Calculated properties

Formula; Space group; System; Method; Remark; Result; measured
BiAgF₄; I4₁md; -; PET-MAD-S 1.6 (machine-learned potential); without LO-TO splitting; highest phonon wavenumber at q = 0 (without LO–TO splitting) 473 cm^-1; -
Pt₂SrB; P3₂12; substitutional Al impurity at the B site, 1 out of 9; PET-OMat-S (machine-learned potential); -; energy of substitution -0.57 eV; -
HfS₂Br₂; C2/m; 2D form, 2 ML; HSE12; -; valence band maximum below the vacuum level 6.91 eV; -
GdO₂; C2/m; -; r2SCAN; -; E_f -3.12 eV atom⁻¹; -
Pd₅Pt; P6̄m2; -; r2SCAN; -; N(E) within ~0.4 eV of E_F 1.770 states/eV per atom; -
Al₂In₃N₂P₃; Imm2; -; PET-OMAD-S (machine-learned potential); -; θ_D from elastic constants 368.3 K; -
Au₂Pd₅Te; I4/mmm; -; PBEsol+DMFT; -; calculated bandgap energy 0.00 eV; -
ordered PtS₀.₂SeTe₀.₈; P3m1; substitutional Sb impurity at the Se site (site 4 of 5), 1 out of 15; r2SCAN+D3(BJ); -; N(E) within ~0.4 eV of E_F 0.322 states/eV per atom; -
L12 Co₃V; -; substitutional Ti impurity at the vanadium site, 1 out of 8; r2SCAN; -; N(E) within ~0.4 eV of E_F 0.815 states/eV per atom; -
Fe3PtB4; Imm2; -; LDA; -; magnetic moment 0.42 μB per atom; -
PdPt₈; I4/mmm; (110) surface plane, 11.7 Å thick film; PBEsol; -; electron work function 5.79 eV; -
Ge₅Si₂; Imm2; neutral Ge vacancy (site 6 of 6), cell size N_atoms = 28; r2SCAN; -; "mean outward NN displacement Δr around the defect -0.285 Å; max. displacement of host atoms 0.437 Å"; -
Cr3MnGa2; P4mm; Al substituting for Ga (next to 6 Cr, 4 Ga and 4 Mn), 1 in 8; HSE06; -; N(E) within ~0.4 eV of E_F 0.474 states/eV per atom; -
SnGaInAu₃; P2₁/m; neutral Sn vacancy, 24-atom supercell, elemental reference states; r2SCAN; -; formation enthalpy 0.72 eV; -
InZn₂La; -; film, in (001) orientation,, slab thickness of about 8 Å, surface indexed in the ordered cell; BEEF-vdW; -; N(E) within ~0.2 eV of E_F 0.658 states/eV per atom; -
AgCo; P3̄m1; -; HSE06; doubtful: it includes the strain energy of another functional's geometry; E_f 0.10 eV atom⁻¹; -
GaZn₃Au₄Ba₂; P4̄m2; neutral Zn vacancy (5-fold site), 30-atom supercell, elemental reference states; PBEsol; -; formation enthalpy 0.65 eV; -
NbS; P3m1; Bi substituting for Nb, 1 in 18; OFR2; -; N(E) within ~0.4 eV of E_F 0.641 states/eV per atom; -
In2CuMnS4; I-42m; Re substituting for Mn, 1 in 4; PET-OMat-S (machine-learned potential); -; energy of substitution 2.97 eV; -
beta-FeLiPO₄; -; neutral Fe vacancy, 28-atom supercell, elemental reference states; PBEsol; -; formation enthalpy 0.56 eV; -
HgNaPS₄; I4̄; (100) surface plane, 12.7 Å thick film; HSE06; doubtful: the cells may differ in a second way, such as a distortion that only some of them made, so their differences needn't come from the stated change; CBM depth below vacuum 2.94 eV; -
TaZrSi; I4/mmm; (001) surface plane, 7.3 Å thick film; HSE06; doubtful; N(E) within ~0.2 eV of E_F 0.444 states/eV per atom; -
Sr2ZnNAs; P21/m; -; PBEsol; -; "a-axis length 6.842 Å; length of lattice vector b 3.998 Å; length of lattice vector c 8.501 Å; crystal density 4.948 g cm⁻³; mean distance to the closest neighbouring atom 2.271 Å; angle between the a and c axes of the conventional cell 108.0 deg"; -
CaYAgS3; P21/m; (100) surface, 7.3 Å film; HSE06; -; "mean distance to the closest neighbouring atom 2.563 Å; vertical distance between the film's topmost and bottommost nuclei 6.377 Å; smallest interatomic separation 2.471 Å"; -
α′-FeCo; -; -; r2SCAN; -; "N(E) within ~0.4 eV of E_F 0.412 states/eV per atom; spin polarization ratio near the Fermi energy -35.90 %; maximum atom-resolved spin moment 3.092 μB"; ordered moment = 2.9 μB (for Fe, ordered alloy, neutron diffraction and magnetometer)
Al₃NiY; Pnma; -; HSEsol; -; N(E) within ~0.4 eV of E_F 0.352 states/eV per atom; -
GaNb₂C; R3m; neutral Nb vacancy (site 1 of 2), 28-atom supercell, elemental reference states; PET-OMat-S (machine-learned potential); -; formation enthalpy 3.73 eV; -
Sc2ZrNi4Si4; Immm; -; WC; -; N(E) within ~0.4 eV of E_F 0.530 states/eV per atom; -
Zn4PS2Cl; I4/mmm; -; SevenNet-0 (machine-learned potential); -; "c11 -374.9 GPa; c12 571.7 GPa; c13 36.47 GPa; c33 58.77 GPa; c44 26.58 GPa; maximum zone-centre vibrational frequency of the computational cell 300.2 cm^-1"; -
Ni₂Co; P3̄m1; (0001) surface plane, 12.0 Å thick film; PBEsol; -; magnetic moment 1.03 μB per atom; -
LaN₂; C2/c; -; MACE-MPA-0 (machine-learned potential); without LO-TO splitting; highest phonon wavenumber at q = 0 (without LO–TO splitting) 1209 cm^-1; -
BiCuSrS₃; P2₁/m; (010) surface plane, 7.9 Å thick film; vdW-DF2; -; CBM depth below vacuum 3.57 eV; -